GGA-PBEsol run on RhZr2Y (P4mm, #99) (remark: doubtful) finished: ħω_p,c = 3.311 eV